Within r2SCAN, In3CuAgAu (C2/m, monoclinic) is found to have a formation energy from the elements of -0.02 eV per atom. PtSSe (R-3m) was studied in LDA (remark: doubtful: it includes the strain energy of another functional's geometry), where its formation energy from the elements equals -0.44 eV per atom. AlTaTi (P63/mmc, hexagonal) was studied in HSE06 (remark: doubtful: it includes the strain energy of another functional's geometry), where its formation energy from the elements equals -0.38 eV per atom. Within PBEsol, Nb4C2SiGe (P-6m2, hexagonal) is found to have a formation energy from the elements of -0.64 eV per atom.